Calculated properties

gaseous SiH2=NH, name: silanimine / ωB97X-D3(BJ) / Hirshfeld charge on the SiH2 group 0.34 e / Hirshfeld charge on the NH group -0.34 e
gaseous SiH2=NH⁻, doublet, anion of: silanimine / ωB97X-D3(BJ) / Hirshfeld charge on the SiH2 group -0.43 e / Hirshfeld charge on the NH group -0.57 e / Hirshfeld spin population on the SiH2 group 0.70 / Hirshfeld spin population on the NH group 0.30